| formula | space group | theory | result | experiment |
|---|---|---|---|---|
| AgLaSb<sub>2</sub> | Imm2 | r²SCAN+rVV10 | crystallographic density D<sub>x</sub> 7.70 g/cc; atomisation energy per atom 4.10 eV/atom; density of states at the Fermi level 0.218 per eV per atom | - |
| CdTl<sub>4</sub>Br<sub>6</sub> | Im-3m | r²SCAN+rVV10 | crystallographic density D<sub>x</sub> 5.85 g/cc; energy relative to competing phases 83 meV per atom; atomisation energy per atom 2.69 eV/atom | - |
| TaInS<sub>2</sub> | P6<sub>3</sub>/mmc | vdW-DF-cx | crystallographic density D<sub>x</sub> 7.30 g/cc; density of states at the Fermi level 0.369 per eV per atom | - |
| Ca3Cu2N3 | I4/mmm | PBE | crystallographic density D<sub>x</sub> 3.84 g/cc; energy relative to competing phases 11 meV per atom; atomisation energy per atom 4.12 eV/atom; density of states at the Fermi level 0.56 per eV per atom | - |
| HgCa<sub>2</sub>Sr<sub>2</sub> | I4/mmm | r²SCAN | crystallographic density D<sub>x</sub> 3.71 g/cc; energy relative to competing phases 31 meV per atom; atomisation energy per atom 1.88 eV/atom; density of states at the Fermi level 1.15 per eV per atom | - |
| L12 In<sub>3</sub>Th | - | r²SCAN | crystallographic density D<sub>x</sub> 9.08 g/cc; energy relative to competing phases -116 meV per atom; atomisation energy per atom 3.74 eV/atom; density of states at the Fermi level 0.57 per eV per atom | density 9.25 g/cm³ (L12, 298 K, X-ray powder diffraction) |
| NiAs-type scandium monotelluride | - | PBEsol | crystallographic density D<sub>x</sub> 5.84 g/cc; density of states at the Fermi level 0.79 per eV per atom | density 5.65 g/cm³ (hexagonal, 298 K) |
| SbBr2 | P4/nbm | r²SCAN+D4 | crystallographic density D<sub>x</sub> 4.85 g/cc | - |
| FeTl<sub>2</sub>IF<sub>4</sub> | P2<sub>1</sub>/c | r²SCAN | crystallographic density D<sub>x</sub> 6.77 g/cc; energy relative to competing phases 23 meV per atom; atomisation energy per atom 3.69 eV/atom | - |
| SnTl<sub>2</sub>F<sub>6</sub> | P-3m1 | PBEsol | crystallographic density D<sub>x</sub> 7.04 g/cc | - |
| IrTlCs<sub>2</sub>Cl<sub>6</sub> | Fm-3m | PBEsol | crystallographic density D<sub>x</sub> 4.93 g/cc | - |
| RhScH<sub>2</sub> | P4/mmm | r²SCAN | crystallographic density D<sub>x</sub> 6.34 g/cc; energy relative to competing phases 72 meV per atom; atomisation energy per atom 4.17 eV/atom; density of states at the Fermi level 0.39 per eV per atom | - |
| ordered Cs<sub>0.5</sub>K<sub>0.5</sub>PdSe<sub>2</sub> | C222<sub>1</sub> | r²SCAN+rVV10 | crystallographic density D<sub>x</sub> 5.06 g/cc; energy relative to competing phases 38 meV per atom; atomisation energy per atom 3.47 eV/atom | - |
| AlSbI<sub>6</sub> | C2/m | r²SCAN+D4 | crystallographic density D<sub>x</sub> 4.31 g/cc; energy relative to competing phases 2 meV per atom | AlSbI6 (monoclinic): density 4.39 g/cm³ (calculated from X-ray cell) |
| TcTa<sub>3</sub>Cs<sub>2</sub>O<sub>12</sub> | R3m | BEEF-vdW | crystallographic density D<sub>x</sub> 6.12 g/cc | - |
| Cu<sub>3</sub>NaO<sub>2</sub> | Ibam | r²SCAN | crystallographic density D<sub>x</sub> 5.35 g/cc; atomisation energy per atom 3.85 eV/atom | - |
| L12 lanthanum tristannide | - | r²SCAN | crystallographic density D<sub>x</sub> 7.43 g/cc; energy relative to competing phases 3 meV per atom; atomisation energy per atom 3.96 eV/atom; density of states at the Fermi level 0.67 per eV per atom | - |
| SrBC3N3 | R-3c | r²SCAN | crystallographic density D<sub>x</sub> 2.58 g/cc; energy relative to competing phases 547 meV per atom; atomisation energy per atom 5.94 eV/atom | - |
| NaLiBeF4 | Pnma | r²SCAN | crystallographic density D<sub>x</sub> 2.54 g/cc; energy relative to competing phases -1 meV per atom; atomisation energy per atom 4.72 eV/atom | - |
| PbLi<sub>2</sub>GeS<sub>4</sub> | I-42m | r²SCAN | crystallographic density D<sub>x</sub> 4.18 g/cc; energy relative to competing phases -14 meV per atom; atomisation energy per atom 3.66 eV/atom | density 4.244 g/cm³ (tetragonal, 173 K, calculated from X-ray cell) |
| GaTlO<sub>2</sub> | R32 | r²SCAN | crystallographic density D<sub>x</sub> 8.13 g/cc; energy relative to competing phases -17 meV per atom; atomisation energy per atom 4.22 eV/atom | - |
| niobium carbide (NbC) | P6<sub>3</sub>/mmc | r²SCAN | crystallographic density D<sub>x</sub> 7.62 g/cc; atomisation energy per atom 7.59 eV/atom; density of states at the Fermi level 0.353 per eV per atom | NbC (NaCl type, Fm-3m): density 7.79 g/cm³ (X-ray density), cohesive energy 8.31 eV per atom |
| potassium lutetium sulfide (KLuS<sub>2</sub>) | R-3m | r²SCAN+rVV10 | crystallographic density D<sub>x</sub> 4.75 g/cc; energy relative to competing phases -195 meV per atom; atomisation energy per atom 5.07 eV/atom | - |
| PdMgTb<sub>2</sub> | P4/mmm | r²SCAN | crystallographic density D<sub>x</sub> 7.63 g/cc; density of states at the Fermi level 0.55 per eV per atom | - |